2Ha-tantalum diselenide, Zr_Ta center, 1 in every 8 substituted; optB88-vdW; electronic DOS in a window of about ±0.4 eV centered on the Fermi energy: 0.641 states/eV per atom
PtNi3Si5 [P3m1]; mBEEF; electronic DOS in a window of about ±0.4 eV centered on the Fermi energy: 0.283 states/eV per atom
paramelaconite (Cu4O3), Be_Cu center (4-fold site), dopant: Be, 6.25%; DFT (PBEsol) (remark: doubtful: the cells may be in different spin or electronic states, so their differences needn't come from the stated change); electronic DOS in a window of about ±0.4 eV centered on the Fermi energy: 0.357 states/eV per atom; spin polarisation near the Fermi level: -8.52 %; M_tot per cell: 1.264 Bohr magnetons; largest on-site spin moment: 0.427 Bohr magnetons
orthorhombic Zn13Au3 [Amm2]; DFT (r2SCAN) (remark: doubtful); electronic DOS in a window of about ±0.4 eV centered on the Fermi energy: 0.259 states/eV per atom
Heusler SnCo2Mn, Ga_Co center, dopant: Ga, 25%; TM; electronic DOS in a window of about ±0.4 eV centered on the Fermi energy: 0.367 states/eV per atom; spin polarisation near the Fermi level: 14.69 %; M_tot per cell: 10.12 Bohr magnetons; largest on-site spin moment: 3.329 Bohr magnetons
tetragonal NiPtFe2 [I4/mmm], Al_Fe center, 1 in every 16 substituted; N12; electronic DOS in a window of about ±0.4 eV centered on the Fermi energy: 0.826 states/eV per atom; spin polarisation near the Fermi level: -32.93 %; largest on-site spin moment: 2.591 Bohr magnetons
cubic GaCo6MgC2 [Fm-3m]; N12; electronic DOS in a window of about ±0.4 eV centered on the Fermi energy: 0.870 states/eV per atom; spin polarisation near the Fermi level: -13.23 %; largest on-site spin moment: 0.204 Bohr magnetons
orthorhombic NiMn3 [Fmmm], Al_Ni center, 1 in every 8 substituted; DFT (PBEsol) (remark: doubtful); electronic DOS in a window of about ±0.4 eV centered on the Fermi energy: 1.016 states/eV per atom; spin polarisation near the Fermi level: 8.52 %; M_tot per cell: 9.413 Bohr magnetons; largest on-site spin moment: 1.866 Bohr magnetons
Ti4NbNi3Ge4 [Pm], Au substituting for Ni (3-fold site), 1 in 6; DFT (PBEsol); electronic DOS in a window of about ±0.4 eV centered on the Fermi energy: 0.688 states/eV per atom
Ir3Co5 [I4/mmm], neutral Co-on-Ir antisite (next to 8 Co and 4 Ir), 32-atom cell; DFT (PBEsol); electronic DOS in a window of about ±0.4 eV centered on the Fermi energy: 1.418 states/eV per atom; spin polarisation near the Fermi level: -12.91 %; M_tot per cell: 29.41 Bohr magnetons; largest on-site spin moment: 1.643 Bohr magnetons
Sc4SbS3 [P63/mmc]; DFT (r2SCAN); electronic DOS in a window of about ±0.4 eV centered on the Fermi energy: 0.469 states/eV per atom
cubic Ru3ZrC [Pm-3m], Ta_Zr center, 1 in every 8 substituted; DFT-LDA; electronic DOS in a window of about ±0.4 eV centered on the Fermi energy: 0.347 states/eV per atom
orthorhombic In2ScS4 [Imma]; r2SCAN+SOC; electronic DOS in a window of about ±0.4 eV centered on the Fermi energy: 0.403 states/eV per atom
monoclinic In2GeGa2Te5 [Cm]; DFT (PBEsol); electronic DOS in a window of about ±0.4 eV centered on the Fermi energy: 0.406 states/eV per atom
tetragonal Sn3InNi4Cu8 [I4mm]; HISS; electronic DOS in a window of about ±0.4 eV centered on the Fermi energy: 0.300 states/eV per atom
Ge2Si3C3 [Pm], Al substituting for C (site 1 of 3), 1 in 12; DFT (r2SCAN); electronic DOS in a window of about ±0.4 eV centered on the Fermi energy: 0.092 states/eV per atom
tetragonal AgMgBaGe2 [I-4m2]; hybrid DFT (HSE06); electronic DOS in a window of about ±0.4 eV centered on the Fermi energy: 0.240 states/eV per atom
Mg6GaAl [P4/mmm]; BEEF-vdW (remark: doubtful); electronic DOS in a window of about ±0.4 eV centered on the Fermi energy: 0.377 states/eV per atom
hexagonal Sb2Te [P-3m1]; r2SCAN+rVV10; electronic DOS in a window of about ±0.4 eV centered on the Fermi energy: 0.160 states/eV per atom
tetragonal Al2Cu4Y [I4/mmm]; DFT (r2SCAN); electronic DOS in a window of about ±0.4 eV centered on the Fermi energy: 0.345 states/eV per atom
triclinic Sn4GaAu5 [P1], In_Sn center (site 2 of 4), 1 in every 12 substituted; r2SCAN+SOC; electronic DOS in a window of about ±0.4 eV centered on the Fermi energy: 0.371 states/eV per atom
rhombohedral NbTiHf3N5 [R3m]; r2SCAN+D3(BJ) (remark: doubtful); electronic DOS in a window of about ±0.4 eV centered on the Fermi energy: 0.362 states/eV per atom
rhombohedral In4SnMnS8 [R3m], neutral v_S center (next to 4 In), 28-atom simulation cell; hybrid DFT (HSE06) (remark: not the ground state; doubtful: the cells may be in different spin or electronic states, so their differences needn't come from the stated change); electronic DOS in a window of about ±0.4 eV centered on the Fermi energy: 0.177 states/eV per atom; spin polarisation near the Fermi level: -36.22 %; M_tot per cell: 3.967 Bohr magnetons; largest on-site spin moment: 2.449 Bohr magnetons
tetragonal AlYLa14 [P4/mmm], neutral v_La center (site 2 of 5), 32-atom simulation cell; hybrid DFT (HSE06); electronic DOS in a window of about ±0.4 eV centered on the Fermi energy: 1.233 states/eV per atom